- orthorhombic Hg3K3Rb3SeTe2 [Imm2, No. 44], under 2 GPa: r2SCAN volume 33 Å³ per atom
- Hf2ZrTiO8 [Cmm2], +1.2% biaxial strain in the (001) plane: r2SCAN volume 12 Å³ per atom
- orthorhombic AlBN2 [Pmc21, No. 26], under 2 GPa: WC volume 8 Å³ per atom
- trigonal S2Se4TiZr2 [P-3m1, No. 164]: r²SCAN+D3(BJ) volume 23 Å³ per atom
- hexagonal Al2Pd [P-62m, No. 189]: MS-B86bl volume 15 Å³ per atom
- rhombohedral Pb2SeSn2Te3 [R3m, No. 160], (0001)-plane biaxial strain: +1%: r2SCAN volume 33 Å³ per atom
- rhombohedral HfS6Sn2 [R-3, No. 148], under 1.5 GPa: rVV10 volume 23 Å³ per atom
- trigonal S2Se2SnW [P-3m1, No. 164]: r²SCAN+rVV10 volume 22 Å³ per atom
- rhombohedral Cl6HgNa2Pb [R3, No. 146], -1.5% uniaxial deformation along [1-100]: MACE-MPA-0 (machine-learned potential) volume 28 Å³ per atom
- In3GaP2Sb2 [Cm]: SG4 volume 28 Å³ per atom
- cubic AuPbSb [F-43m, No. 216]: HSE06 volume 27 Å³ per atom
- monoclinic CuIrS2 [P21/m, No. 11]: N12 (remark: doubtful) volume 18 Å³ per atom